DFT results

ScCoP (P31m, #157)
functional: PBEsol+SOC
remark: doubtful: the result may owe much to the strain of another method's geometry
maximum site-projected spin moment: 0.567 μB

Li<sub>8</sub>TeSe<sub>3</sub>O<sub>16</sub> (P2, #3), neutral lithium vacancy (site 3 of 5), calculated in a cell of 28 atoms
functional: DFT-PBEsol
remark: doubtful: the cell, or its vacuum, may be too small for this result
maximum site-projected spin moment: 0.403 μB

AgNiPtO4 (Imma)
functional: HSE12s
maximum site-projected spin moment: 1.357 μB

tetragonal WO3 (P4/ncc), Cd substituting for W, 1 in 8
functional: DD-r2SCANH
maximum site-projected spin moment: 1.156 μB

Gd<sub>2</sub>SCl<sub>4</sub>(001) surface (C2/c, #15), 10.3 Å thick film
functional: DFT-PBEsol
maximum site-projected spin moment: 6.921 μB

RuTlF6 (R-3)
functional: DFT-r2SCAN
maximum site-projected spin moment: 1.825 μB

Li4Sr3Ge2N6 (C2/m), neutral N vacancy (4-fold site), 45-atom cell
functional: r2SCAN+D3(BJ)-ATM
remark: doubtful: the result may have an error that comes from the set-up or the analysis
maximum site-projected spin moment: 0.062 μB

CdI2-type vanadium(II) bromide (P-3m1, #164), freestanding sheet, 2-layer
functional: LAK
remark: not the ground state
maximum site-projected spin moment: 2.692 μB

1T-vanadium diselenide
functional: HSE06+D3(BJ)
maximum site-projected spin moment: 1.487 μB

ferrous sulfate(100) surface (Pmn2<sub>1</sub>, #31), 11.9 Å thick film
functional: DFT-HSE06
remark: not the ground state; doubtful: the result may have an error that comes from the set-up or the analysis
maximum site-projected spin moment: 3.587 μB

ZnCuSn<sub>2</sub>O<sub>6</sub> (R3, #146)
functional: HSEsol
maximum site-projected spin moment: 0.671 μB

FeBi<sub>2</sub>F<sub>8</sub>(010) surface (C2/m, #12), 11.0 Å thick film
functional: DFT-PBEsol
maximum site-projected spin moment: 3.442 μB